Formula, Symmetry, Case, Theory, Surface energy [J/m2]
Ta2ZrB6, "P6/mmm, #191", (10-13) surface, r²SCAN, 2.0
SnInPt4, "Amm2, #38", (104) surface, r²SCAN, 1.1